Mg2NiCu (Fm-3m) by HSE12 -> calculated energy gap 0.00 eV
Zn2SeTe (P-4m2) by PET-OMAD-S (machine-learned potential) -> ΔE relative to P3m1 -8.56 meV/atom
CoSnSi (P2_1/m) by DFT-PBEsol (remark: without LO-TO splitting) -> ω_max(Γ) 420 cm^-1
Mn2Co3In (Cmmm) by DFT-PBEsol -> net magnetic moment μ 1.36 Bohr magnetons per atom
In2Al2AsSb3 (Pmm2) by DFT-r2SCAN -> lattice parameter along the a axis 4.401 Å, lattice parameter b 4.424 Å, unit-cell parameter c 12.49 Å, mass per unit volume 4.941 g/cm3, mean distance to the closest neighbouring atom 2.657 Å
Cd2MgBeS2Se2 (Pm) by DFT-r2SCAN -> mean atomic volume 23.3 Å3/atom
VCr3Se5S (P1) by DFT-r2SCAN -> average distance between S and its 4 nearest neighbours 2.428 Å
AsSCl (P63mc) by LC-ωPBE -> calculated smallest direct gap 6.268 eV